DFT results

PBE0 predicts that In_Hf–Al_Hf in monoclinic HfO₂ (remark: the host may rearrange around Al_Hf–In_Hf(0)) has an Eb for Al_Hf⁰ + In_Hf⁰ ⇌ (Al_Hf–In_Hf)⁰ (positive if bound) of 1.75 eV. DD-RSH-CAM predicts that the V_O defect in Al₂O₇Si₂ (C2/m, monoclinic) (site 2c at 0 0 0.5) (remark: further charges may be stable; The perfect crystal gains by a distortion that a defect or a carrier set off in another calculation, so it is probably unstable at 0 K, and these numbers are for the undistorted form) has a transition level (2+/0) above Ev of 5.62 eV and a transition level (2+/0) below Ec of 3.90 eV. r²SCAN+rVV10 with HSE06 band edges predicts that Ho on Ag's site in K2AgAs3Se6 (P21/c) (in the growth that favours it most) (remark: further charges may be stable) has a defect formation energy at mid-gap of 1.88 eV. r²SCAN on a learned potential's paths gives V_N migration in ζ-Mn₂N (Pbcn, orthorhombic) (path: the easiest that leads in all three directions) a migration energy for three-dimensional diffusion of 1.64 eV. HSE06 gives the F_O defect in Au₂O₁₁Se₄ (C2/c, monoclinic) (site 8f at 0.13 0.05 0.75) (remark: further charges may be stable) a donor level (+/0) above Ev of 2.19 eV and a donor level (+/0) below Ec of 0.79 eV. r²SCAN+rVV10 with HSE06 band edges gives the V_O defect in AgCsO (I4/mmm, tetragonal) (in the growth that favours it most) (remark: further charges may be stable) a charge-state +1 formation energy (EF at the VB maximum) of 0.88 eV and a charge-state 0 formation energy (EF at the VB maximum) of 1.57 eV. r²SCAN with HSE06 band edges predicts that the V_O defect in cuprite-type Ag₂O (in equilibrium with the phases into which the crystal would decompose) (remark: further charges may be stable) has a defect formation energy at mid-gap of 0.34 eV. HSE06 gives the Sn_Ga defect in As₄Ga₂SiZn (I-42m, tetragonal) a donor level (+/0) above Ev of 1.68 eV and a donor level (+/0) below Ec of 0.00 eV. r2SCAN gives As₂Ru₃Ti₂ (01-12) (R3m, rhombohedral) (top layer half a layer of Ru, then As, from the bulk band edges) an electron affinity χ of 3.99 eV. r²SCAN+rVV10 predicts that a pair of Cd_Hg and Hg_Cd antisite defects in Cd₃HgSe₄ (P-43m, cubic) (charge: 0) has a formation energy of a pair of neighbouring anti-site defects of -0.01 eV. r2SCAN gives rhombohedral B₄C (01-12) (top layer B, then 2 B, from the bulk band edges) an electron affinity χ of 3.76 eV. r²SCAN with HSE06 band edges gives the C_N defect in N₃Sc₂Y (P-3m1, trigonal) (site 1b at 0 0 0.5) a zero-phonon line for hole capture in charge state -1 of 0.47 eV, a reorganisation energy λ for hole capture by a centre of charge -1 of 0.31 eV, an average phonon energy for hole capture in charge state -1 of 51 meV, a Huang–Rhys factor S (lower bound, hole capture, q = -1) of 6.2 and a classical energy barrier for hole capture by multiphonon emission at charge -1 of 0.02 eV. r2SCAN gives antiperovskite PPt₃Sr a nearest-neighbour Pt–P distance of 2.24 Å and a nearest-neighbour Sr–Pt distance of 3.01 Å. r²SCAN with HSE06 band edges predicts that the Ho_Ca defect in pectolite (Ca₂HNaO₉Si₃) (site 2i at 0.36 0.42 0.15, in the growth that favours it most) (remark: further charges may be stable) has a charge-state +1 formation energy (EF at the VB maximum) of -3.07 eV and a charge-state -1 formation energy (EF at the VB maximum) of 9.27 eV. r²SCAN with HSE06 band edges gives the Li_Mg defect in BaC₂MgO₆ (R-3c, rhombohedral) (remark: further charges may be stable) a ZPL energy for electron capture by the 0 charge state of 4.96 eV, a structural relaxation energy after a defect of charge 0 captures an electron of 1.41 eV, a mean phonon energy ħω for electron capture at q = 0 of 76 meV, a classical ΔEb for nonradiative electron capture at charge 0 of 2.24 eV, a luminescence band maximum for radiative capture of an electron by the defect with charge 0 of 3.55 eV and an emission bandwidth at 300 K for electron capture by a center of charge 0 of 0.81 eV. r2SCAN predicts that La₂Pd₂Y₃ (20-1) (C2/m, monoclinic) (top layer La, then Y) has a surface energy σ of 1.00 J/m2.